First-principles data

ordered SnCdSe1.5Te0.5 [C2/m] by WC → theoretical band gap 0.00 eV
BaFe4O7 [P63/m] by DFT-HSE06 (remark: not the ground state) → theoretical band gap 2.49 eV